DFT results

gaseous SiEtCl2⁺, singlet, cation of: dichloro(ethyl)silicon / ωB97X-D3(BJ) / q_Hirshfeld(Si): 0.64 e / total Hirshfeld charge of the C₂H₅ ligand: 0.18 e / Hirshfeld charge on each Cl atom: 0.09 e